## a-HfO2 with a surface OH coverage of 6.7 per nm², tetrakis(ethylmethylamido)hafnium adsorbed on a full inhibitor layer of aniline (bound by aniline + OH* → C6H6N* + H2O; 4.2 per nm²), less one molecule per cell,, 1.19 nm² supercell
transition-state theory on optB88-vdW//r²SCAN+rVV10 results
remark: not checked against measurements; crowded by its periodic images; one patch of a glass that a learned potential made; with estimated vibrations
Arrhenius activation energy of molecular desorption (250 °C): 1.17 eV
log10 of the rate constant of molecular desorption in s⁻¹ (150 °C): 6.4
log10 of the rate constant of molecular desorption in s⁻¹ (250 °C): 9.1
log10 of the rate constant of molecular desorption in s⁻¹ (350 °C): 10.9

## gaseous BMe2(OEt)⁺, doublet, cation of: ethoxydimethylborane
ωB97X-D3(BJ) results
shortest B-C distance (center to ligand): 1.589 Å
longest B-C distance (center to ligand): 1.744 Å
B-O distance: 1.277 Å
C-B-C angle: 108 degrees
smallest C-B-O angle: 119 degrees
largest C-B-O angle: 133 degrees